Calculated properties

r²SCAN+rVV10 predicts that BiPdSe [F-43m] has a density of 9.40 g/cm³, an energy above competing phases of 173 meV/atom, a cohesive energy of 3.45 eV/atom and a states at Fermi level of 0.28 per eV per atom. In experiments on BiPdSe (padmaite, P213), the density is 9.86 g/cm³.
r²SCAN, from the optical spectrum gives MoCr4 [I4/m] a plasma energy of the free electrons of 3.38 eV.
r2SCAN predicts that the Mn6RhPt(113) surface [P4/mmm] has a surface energy of 1.83 J/m2.
r2SCAN predicts that the CsYZnTe3(041) surface [Cmcm] has a surface energy of 0.30 J/m2.
r2SCAN predicts that Nd3Ga5SiO14 [P3] has a bulk modulus of 113 GPa.
phonons alone in PBEsol, with the spins held in order, at 300 K gives MnNi7As2 [I4/mmm] a phonon-limited mean free path of electrons at 300 K of 7.6 nm and a phonon-limited resistivity at 300 K of 35.36 μΩ cm.
r²SCAN+rVV10 gives SbSe2 [P-3m1] a bulk modulus of 32 GPa.
r²SCAN with the gap of HSE06, with independent particles gives M-type GdTaO4 a film's extinction coefficient k at 365 nm of 0.00 and a film's refractive index n at 365 nm of 2.17.
r²SCAN+rVV10 predicts that La5In2 [Ibam] (remark: the magnetic order is undecided) has a largest atomic moment of 0.13 μB, a magnetisation of 0.01 T, a size of the spin polarisation at Fermi level of 4 % and a lead of parallel spins over the best other order of 2 meV per magnetic atom.
r2SCAN predicts that Sr5Sn3 [I4/mcm] has an energy of formation of -0.76 eV/atom.
r2SCAN gives Ti4NbGe3 [P-31m] a net moment of 0.00 μB/atom.
r²SCAN+rVV10 predicts that Hg(OH)F [P212121] has a net moment of 0.00 μB/atom.
r2SCAN gives SmPdGe [Pnma] a shear modulus of 49 GPa and a Young's modulus of 126 GPa.
r²SCAN+rVV10 predicts that La4BiTe7 [P-4m2] has a bulk modulus of 58 GPa.
r2SCAN gives the YInO3(11-20) surface [R-3] a surface energy of 1.32 J/m2.
r2SCAN gives BaAl2O(BO3)2 [R32] (gap: HSE06, wavelength: 420, thickness: 500) a calculated Kane energy of the transition across the least direct gap of 0.41 eV.
r2SCAN predicts that Sr2TmNbO6 [Imm2] (gap: HSE06, wavelength: 193, thickness: 500) (remark: 4f levels left out) has a calculated Kane energy of the transition across the least direct gap of 0.01 eV.
Boltzmann equation in r²SCAN predicts that MgZn4S5 [I-4] (temperature: 300) has a mean lattice thermal conductivity at 300 K by the Boltzmann equation in r2SCAN of 20.06 W/(m K), a lattice thermal conductivity in r2SCAN at 300 K in the worst direction of 19.56 W/(m K), a ratio of the lattice thermal conductivity in r2SCAN at 300 K in the best direction to that in the worst of 1.04, a mean width of the phonons, as a share of their frequency, in r2SCAN at 300 K of 1.5 % and a share of the lattice thermal conductivity that is tunnelling between modes at 300 K by the Boltzmann equation in r2SCAN of 0.82 %.
r2SCAN predicts that MgNiGa4 [Cmcm] has a density of 6.24 g/cm³, an energy above competing phases of 41 meV/atom, a cohesive energy of 3.16 eV/atom and a states at Fermi level of 0.30 per eV per atom.
r2SCAN predicts that CuIr2Te4 [Fd-3m] has a density of 9.40 g/cm³, an energy above competing phases of 7 meV/atom, a cohesive energy of 4.18 eV/atom and a states at Fermi level of 0.59 per eV per atom.
an optimally tuned hybrid with spin-orbit coupling gives Mg2HgTe3 [Cc] a calculated band gap of 2.22 eV.
r2SCAN predicts that Sr2Zn2As3 [C2/m] has a density of 5.25 g/cm³, an energy above competing phases of -2 meV/atom and a cohesive energy of 3.12 eV/atom.
HSE06 gives Zr2TiO6 [P42/mnm] a lattice thermal conductivity along a at 300 K by the Boltzmann equation in HSE06 of 4.42 W/(m K), a lattice thermal conductivity along b at 300 K by the Boltzmann equation in HSE06 of 4.42 W/(m K), a lattice thermal conductivity along c at 300 K by the Boltzmann equation in HSE06 of 4.56 W/(m K), a free path beyond which half of the heat is carried at 300 K by the Boltzmann equation in HSE06 of 5.3 nm, a mean lattice thermal conductivity with one isotope of each element at 300 K by the Boltzmann equation in HSE06 of 4.53 W/(m K) and a share of the heat-carrying phonons' scattering that is by four-phonon collisions at 300 K by the Boltzmann equation in HSE06 of 19.9 %.
r2SCAN gives scheelite-type NdAsO4 (remark: without LO-TO splitting) a top optical phonon of 833 cm-1.